Task: estimate the BLYP result for a neutral sulfur antisite on the lead site (SPb) in galena (PbS) (32 atoms per supercell).
Answer: theoretical E_gap (HOMO-LUMO) 0.000 eV

Task: estimate the r²SCAN result for trigonal SnGe3Si8 (P3m1, trigonal).
Answer: theoretical E_gap (HOMO-LUMO) 0.057 eV

Task: estimate the HSE03 result for tetragonal In2PN (P-4m2, tetragonal).
Answer: theoretical E_gap (HOMO-LUMO) 0.000 eV

Task: estimate the LDA result for silicon replacing phosphorus (SiP) in trigonal GaAlNP (P3m1, trigonal) (1 out of 9).
Answer: theoretical E_gap (HOMO-LUMO) 0.000 eV